Formula  System  Theory  Remark  q(EF = E_VBM), a-InGa3Zn2O8 [e]  Stable charge state with the Fermi level at the conduction band minimum of a-InGa3Zn2O8 [e]
interstitial O near the a-Al2O3/a-InGa3Zn2O8 interface  0.8 Å deep in a-InGa3Zn2O8 from interface 1, 1 O + 1 Zn bonded in charge state +1, 1 Al + 1 Ga + 1 Zn bonded in charge state -2  DFT-HSE06  one site in one model; shallow levels aren't counted; includes a wider rearrangement of the stack; the defect moves or rebonds away from this site; its depth differs with its charge  1  -2